Computed values

1. Co4NiCu (P3m1): DFT (PBEsol) total magnetic moment per atom 1.18 μB per atom
2. Mg6MnGa2 (P-62m): r2SCAN meta-GGA (remark: not the ground state) total magnetic moment per atom 0.41 μB per atom
3. Nb4CrFeB4 (P4/m): PBEsol+SOC total magnetic moment per atom 0.16 μB per atom
4. MnP-type FeAs (Pnma), (001) slab, slab thickness = 8.9 Å: DFT (PBEsol) (remark: not the ground state; doubtful) total magnetic moment per atom 0.35 μB per atom